We ran a collision-limit estimate on CCSD(T)//PBE0-D3(BJ) with Lindemann falloff on the gas-phase reaction cyclo[C(CH3)CH2CH2CH2CH2CH] → cyclo[C(CH3)CH2CH2CH2CHCH] + H (remark: not checked against measurements) and found that its log10 of an upper bound on the rate constant in s⁻¹ (300 °C, in 100 Pa of N2) is -14.8. We ran binary-encounter-Bethe (BEB) theory on Hartree-Fock orbitals with an ωB97M-V threshold on gaseous TeH(SiH3) (name: hydrido(silyl)tellurium) (remark: not checked against measurements) and found that its total electron-impact ionization cross section at 70 eV is 9.99 Å², its total electron-impact ionization cross section at 100 eV is 9.09 Å², its total electron-impact ionization cross section at 200 eV is 6.54 Å², its total electron-impact ionization cross section at 500 eV is 3.56 Å² and its total electron-impact ionization cross section at 1000 eV is 2.09 Å². When an F atom (bonded to Mo; accepting an H bond from O; one of 5 alike) of intact adsorbed MoF6 on hydroxylated α-Al2O3(0001) surface with 15.3 bridging OH groups per nm² (coverage 0.73 per nm²) is calculated with r2SCAN ΔSCF on r2SCAN+rVV10 geometries (remark: its lab check passed, but had no case like this; a bond of the surface opens; less sure, as electrons probably drifted into a level that the hole pulls down), the core-level F 1s binding energy (from the vacuum level of the adsorbate-free surface, calibrated to one measured line) is 688.84 eV. When perovskite BaTiO3 ((001) film at -1% biaxial strain, space group Cm, pseudocubic axes a ≤ b, single domain at 0 K and fixed strain) is calculated with PBEsol (remark: the same calculation in r2SCAN+rVV10 missed its lab check; functionals give different space groups; the cell is polar, so this may be a frozen ferroelectric's response), the permittivity between fields of ±1 MV/cm (normal to the film) is 32.4, the polarization induced by 1 MV/cm (normal to the film, in the stiffer sense) is 2.64 μC/cm² and the energy density stored at 1 MV/cm (normal to the film, in the stiffer sense) is 1.29 J/cm³. When the gas-phase reaction [ZnMeF]2 → 2 ZnMeF is calculated with CCSD(T)//PBE0-D3(BJ) (remark: not checked against measurements), the dissociation enthalpy at 298 K is 121.8 kJ/mol. We ran PBEsol on HSE06 geometries on Ni substituting for Ga in beta-gallium oxide in C2/m, monoclinic (charge -1, spin 1, on the Ga site with 6 O at a mean 2.00 Å, about Cs symmetry, nucleus: Ga with 6 O at 1.95 to 2.09 Å, 3.06 Å from the atom with the most spin, mean of 2 alike) and found that its quadrupole coupling eQVzz/h of ⁶⁹Ga is 11.9 MHz and its net spin on the atom (in its Voronoi cell) is -0.001 electrons. We ran HSE06 on r2SCAN geometries on an H atom (neighbours Ga at 1.64 Å (which has 3 O), In at 2.11 Å (4 O); nearest O at 2.66 and 2.85 Å) at an O vacancy holding two H (charge +2; as one H on metal and a hydroxyl; the missing O was bonded to 1 In, 1 Ga and 1 Zn; nearest metals Ga at 1.8 Å, In at 2.1 Å, Zn at 2.6 Å, Ga at 3.1 Å and Zn at 3.8 Å) in low-density non-crystalline InGaZnO4 (mass density 4.75 g/cm³) (remark: such values missed their lab check, which had only other elements; a learned potential made the glass) and found that its quadrupole coupling C_Q of ²H is 0.069 MHz and its field-gradient asymmetry η is 0.13. We ran DD-PBE0 on r2SCAN+rVV10 geometries on the perovskite modification of LaAlO3 ((001) film at -3% biaxial strain, space group I4/mcm) (remark: not checked against measurements) and found that its calculated band gap is 4.78 eV.